Simulation summary

According to r2SCAN, L11 NiCu (R-3m) has a bulk modulus of 194 GPa.
According to r2SCAN, Ag2BeSnTe4 (I-4) has a bulk modulus of 46 GPa.
According to r2SCAN, KNaZn$_{3}$O$_{4}$ (Cm) has a bulk modulus of 88 GPa.
According to r2SCAN, Zr$_{2}$MnFe$_{3}$ (P6$_{3}$/mmc) has a bulk modulus of 128 GPa.
At the r2SCAN+rVV10 level, ZrSnF$_{6}$ (P2/c) shows a bulk modulus of 50 GPa.
At the r2SCAN+rVV10 level, AgMgGaSe$_{3}$ (Cm) shows a bulk modulus of 56 GPa.
At the r2SCAN level, CuHg$_{2}$AlS$_{4}$ (I-42m) shows a bulk modulus of 70 GPa.
According to r2SCAN+D4, MoBr2Cl2 (P2/c) has a bulk modulus of 13 GPa.
At the r2SCAN+rVV10 level, CaCd$_{2}$Sb$_{2}$ (P-3m1) shows a bulk modulus of 47 GPa.
At the r2SCAN+rVV10 level, Cd$_{2}$SbAs$_{2}$Cl (C2/c) shows a bulk modulus of 33 GPa.
At the r2SCAN+rVV10 level, In$_{5}$As$_{3}$S$_{3}$ (Pmm2) shows a bulk modulus of 37 GPa.
According to r2SCAN+U+rVV10, LiSnVO$_{4}$ (Imma) has a bulk modulus of 122 GPa.